Simulation summary

Crystal	Space group	System	Theory	Result
BF₁₅O₃Te₃	P6₃/m	-	PBEsol+D3(BJ)	mean electron effective mass 1.69 electron masses
Cl₄LiLu	I4₁/a	+2.4% biaxial strain in the (100) plane, other dimensions held	r²SCAN	mean distance to the nearest neighbour 2.448 Å; shortest distance from Li to its first shell of neighbours 2.403 Å; longest distance from Li to its first shell of neighbours 2.408 Å